Computed values

compound; space group; method; remark; result
orthorhombic Zr5In2Si2; Cmce; DFT (r2SCAN); -; worst-axis ρ0λ 55.5 ×10⁻¹⁶ Ω m²
trigonal Ga4Cr2O9; P-3c1; r²SCAN+U; -; "E above hull 23 meV per atom; mass density 6.02 g/cm^3"
hexagonal LiBa2AuBi2; P-6m2; hybrid DFT (HSE06); -; calculated band gap Eg 0.00 eV
monoclinic Pd6AgAu2; C2/m; DFT (r2SCAN); -; calculated band gap including spin-orbit coupling 0.00 eV
triclinic C20H18F8I2N4O2; P-1; r²SCAN+rVV10; -; "N 2p PDOS per atom integrated over occupied states 3.7; mean energy of the filled nitrogen 2p states measured from the valence band edge -4.23 eV; I 5p PDOS per atom integrated over occupied states 4.9; mean energy of the filled iodine 5p states measured from the valence band edge -1.09 eV; F 2p PDOS per atom integrated over occupied states 5.2; mean energy of the filled fluorine 2p states measured from the valence band edge -6.15 eV"
dhcp lanthanum; -; DFT (r2SCAN); -; "imaginary part of the dielectric constant due to interband transitions at 3 eV 7.9; imaginary part of the dielectric constant due to interband transitions at 5 eV 2.3"
SrCuTiSe3; Cmcm; DFT (r2SCAN); -; "average volume of strontium atoms by Bader partitioning 18.8 Å3; average volume of copper atoms by Bader partitioning 13.2 Å3; average volume of titanium atoms by Bader partitioning 11.1 Å3; average volume of selenium atoms by Bader partitioning 29.3 Å3"
tetragonal CaY5Ag4; P4/mmm; DFT (r2SCAN); metallic, and in good metals electrons carry most of the heat; "K/μ 2.09; longitudinal acoustic velocity 3.93 km s⁻¹; shear wave velocity 2.12 km s⁻¹; vm 2.37 km s⁻¹; Debye temperature 236 K; theoretical minimum κL 0.51 W m⁻¹ K⁻¹"